gaseous MoOCl(NMe2), name: chloro(dimethylamido)oxomolybdenum | binary-encounter-Bethe (BEB) theory on Hartree-Fock orbitals with an ωB97M-V threshold (remark: not checked against measurements; Hartree-Fock's electronic state may differ from DFT's; a ground state's spin is unsure) | maximum total ionisation cross section by electron impact: 15.7 Å² | peak position of the electron-impact ionization cross section: 80 eV
Sr$_2$Cu$_2$O$_5$ [Pbam], after r2SCAN structural relaxation, unit cell with c < a < b | PBEsol (remark: it has a gap, or nearly one, in some functional, so may be no metal) | ballistic-limit conductance per cross-sectional area, current crossing the (001) plane: 0.340 ×10¹⁵ S/m² | ballistic-limit conductance per cross-sectional area, current crossing the (100) plane: 0.141 ×10¹⁵ S/m² | ballistic-limit conductance per cross-sectional area, current crossing the (010) plane: 0.101 ×10¹⁵ S/m² | ballistic-limit conductance per cross-sectional area, current crossing the (110) plane: 0.139 ×10¹⁵ S/m² | ballistic-limit conductance per cross-sectional area, current crossing the (101) plane: 0.301 ×10¹⁵ S/m² | ballistic-limit conductance per cross-sectional area, current crossing the (011) plane: 0.325 ×10¹⁵ S/m²